[r²SCAN, over all directions] In4Sb2Se9 (P21/m): conduction-band effective mass = 0.32 mₑ
[r²SCAN+rVV10] La12Ni6Pb (Im-3): bulk modulus = 42 GPa
[DFT-r2SCAN] HfZr3N (Pmn21): magnetization M = 0.00 Bohr magnetons per atom
[DFT-r2SCAN] CaAgGe (C2/m), neutral Ca vacancy: vacancy-induced Δμ_tot = 0.00 μB